Computed values

Within SevenNet-0 (machine-learned potential), Sc₃C (R3̄c) is found to have a modulus of rigidity (Hill average) of 24.16 GPa, a polycrystalline Young's modulus (Hill) of 65.48 GPa, an elastic modulus C11 of 102.8 GPa, an elastic modulus C12 of 51.28 GPa, an elastic modulus C13 of 63.94 GPa and an elastic modulus C33 of 121.2 GPa.
SnPb₃Ge₄Si₄ (P1) was studied in MACE-MPA-0 (machine-learned potential), where its modulus of rigidity (Hill average) equals 17.11 GPa, its polycrystalline Young's modulus (Hill) equals 45.67 GPa, its max. Γ phonon freq. (computed cell) equals 341.9 cm⁻¹, its alloy formation enthalpy from the C2/m parent compounds SnGeSi and PbGeSi equals 4.919 meV atom⁻¹, its ν_VRH equals 0.335 and its vL (polycrystal) equals 3.420 km s⁻¹.
Within DFT (PBEsol), In2BSb3 (P3m1) is found to have a modulus of rigidity (Hill average) of 20.55 GPa, a polycrystalline Young's modulus (Hill) of 54.28 GPa, an elastic modulus C11 of 70.15 GPa, an elastic modulus C12 of 37.78 GPa, an elastic modulus C13 of 33.42 GPa and an elastic modulus C33 of 111.5 GPa.
Within DFT (PBEsol), Nb₃Sb (Pm3̄n) (P = 4 GPa) is found to have a modulus of rigidity (Hill average) of 97.11 GPa, a polycrystalline Young's modulus (Hill) of 251.7 GPa, an elastic modulus C11 of 367.9 GPa, an elastic modulus C12 of 124.5 GPa, an elastic modulus C44 of 83.45 GPa and a ν_VRH of 0.296.
Within PET-OMAD-S (machine-learned potential), AuCu2 (Immm) is found to have a modulus of rigidity (Hill average) of 39.79 GPa, a polycrystalline Young's modulus (Hill) of 109.9 GPa, a ν_VRH of 0.381, a vL (polycrystal) of 3.916 km s⁻¹, a transverse elastic wave velocity in the polycrystal of 1.717 km s⁻¹ and a θD from the mean sound velocity of 243.7 K.
MgCd3Zn2Se6 (P1) was studied in DFT (PBEsol), where its modulus of rigidity (Hill average) equals 18.74 GPa, its polycrystalline Young's modulus (Hill) equals 50.49 GPa, its max. Γ phonon freq. (computed cell) equals 278.4 cm⁻¹, its alloy formation enthalpy from the Cc parent compounds Mg₂ZnSe₃ and Cd₂ZnSe₃ equals 0.546 meV atom⁻¹, its ν_VRH equals 0.347 and its vL (polycrystal) equals 3.921 km s⁻¹.
Within DFT (PBEsol), BeCuGaS3 (Cm) is found to have a modulus of rigidity (Hill average) of 44.95 GPa, a polycrystalline Young's modulus (Hill) of 115.7 GPa, a ν_VRH of 0.287, a vL (polycrystal) of 6.189 km s⁻¹ and a transverse elastic wave velocity in the polycrystal of 3.383 km s⁻¹.
Ba₃SiS₄O (R3m) was studied in DFT (PBEsol), where its modulus of rigidity (Hill average) equals 15.59 GPa, its polycrystalline Young's modulus (Hill) equals 41.87 GPa, its elastic modulus C11 equals 81.69 GPa, its elastic modulus C12 equals 51.77 GPa and its elastic modulus C13 equals 27.16 GPa.
Within MACE-MPA-0 (machine-learned potential), Ir₄Ni₂AlIn₅ (I4/mmm) is found to have a modulus of rigidity (Hill average) of 47.71 GPa, a polycrystalline Young's modulus (Hill) of 130.6 GPa, an elastic modulus C11 of 246.0 GPa, an elastic modulus C12 of 107.0 GPa, an elastic modulus C13 of 153.7 GPa and an elastic modulus C33 of 177.4 GPa.
Within DFT (PBEsol), HfSn₃S₅Se₃ (R3m) is found to have a modulus of rigidity (Hill average) of 23.11 GPa, a polycrystalline Young's modulus (Hill) of 57.60 GPa, an elastic modulus C11 of 74.22 GPa, an elastic modulus C12 of 23.02 GPa and an elastic modulus C13 of 17.96 GPa.
Within PET-MAD-S 1.6 (machine-learned potential), ScHfTi2P2 (I4mm) is found to have a modulus of rigidity (Hill average) of 77.56 GPa, a polycrystalline Young's modulus (Hill) of 194.2 GPa, an elastic modulus C11 of 195.1 GPa, an elastic modulus C12 of 106.3 GPa, an elastic modulus C13 of 78.31 GPa and an elastic modulus C33 of 263.6 GPa.
MgCd₂AsClI₂ (Pm) was studied in DFT (PBEsol), where its modulus of rigidity (Hill average) equals 6.77 GPa, its polycrystalline Young's modulus (Hill) equals 18.20 GPa, its ν_VRH equals 0.344, its vL (polycrystal) equals 2.570 km s⁻¹ and its transverse elastic wave velocity in the polycrystal equals 1.254 km s⁻¹.